When Ba2Ca3Si2N6 (space group P-1) is calculated with r²SCAN, the average volume per atom is 16.1 Å^3/atom.
We ran r²SCAN on ScCoGa4Ge (space group P4/mmm) and found that its average volume per atom is 16.0 Å^3/atom.